Computed values

Q: What does RPBE//rev-vdW-DF2 give for surface-bound OH on the mixed Ni/Si-terminated (111) plane of NiSi (1.16 nm² cell) (remark: not checked against measurements; the surface itself rearranges; may be far too high, as forms that rebuild the surface were set aside)?
A: The mean formation energy per adsorbate (13.8 per nm², against H2O(g) and H2(g)) is -0.45 eV and the mean formation energy per adsorbate (14.7 per nm², against H2O(g) and H2(g)) is -0.40 eV.

Task: estimate the ωB97M-V//ωB97X-D3(BJ) result for the gas-phase dissociative ionization e⁻ + BMe(OMe) → B(OMe) + CH3⁺ + 2 e⁻ (remark: not checked against measurements).
Answer: thermochemical threshold energy at 0 K 12.02 eV

Q: What does PBEsol give for the band of the O-H stretch of OH bonded to Hf (one mode per cell) at the reacting site before the step O-H* + SiMe3Cl → O-SiMe3* + HCl on hydroxylated m-HfO₂(-111) (2.3 terminal OH and 2.3 μ-OH per nm²) (1.3 nm² cell) (remark: such values missed their lab check in r2SCAN+rVV10)?
A: The harmonic wavenumber is 3704 cm-1.

Task: estimate the B2GP-PLYP-D3(BJ)//ωB97X-D3(BJ) result for the gas-phase dissociation InHI2 → InHI + I (remark: not checked against measurements).
Answer: bond dissociation energy at 0 K 2.82 eV

Q: What does transition-state theory on r²SCAN+rVV10 give for one N2 molecule in amorphous Si2N2O (at one cell's bottleneck, in a ring of 6 Si, 5 N and 1 O atoms, centred 1.83 Å from the nearest atom of the undisturbed glass, closest contact N to N 2.33 Å) (remark: not checked against measurements; a learned potential made the glass; for the intact gas, which may also react with the glass; uncertain by an order of magnitude or more; a real film may be far more permeable)?
A: The log10 of the permeability in mol/(m s Pa) (that cell's, dilute gas, 25 °C) is -82.1, the log10 of the permeability in mol/(m s Pa) (that cell's, dilute gas, 200 °C) is -57.6, the log10 of the permeability in mol/(m s Pa) (that cell's, dilute gas, 400 °C) is -45.1 and the log10 of the permeability in mol/(m s Pa) (that cell's, dilute gas, 900 °C) is -32.4.

Q: What does HSE06 on r²SCAN geometries give for an interstitial Sr atom in amorphous hydrogenated silicon carbonitride, a-SiCN:H, containing 39 at.% H (Fermi level at mid-gap) (remark: not checked against measurements; the glass is a bond-switching model; no lower charge was tried)?
A: The most stable charge state is 0.00 e.

Task: estimate the r²SCAN+rVV10 result for the band of the torsion of SiH bonded to Ge (mixed with the bend of H bonded to two Si; one mode per cell) at the reacting site after the step SiH2Cl* → SiH* + HCl(g) (at two bonded surface atoms (Ge-SiH2Cl and Ge-H)) on Si(110) surface with all other sites capped by H (1.3 nm² cell) (remark: the product may have lower forms).
Answer: harmonic wavenumber 526 cm-1 and harmonic wavenumber with D in place of H 382 cm-1

Q: What does HSE06 give for a Cu_Ti center in tetragonal perovskite barium titanate (remark: the perfect host is probably unstable at 0 K; this method missed its lab check on levels)?
A: The emission width at 300 K (hole capture at charge -3) is 0.68 eV.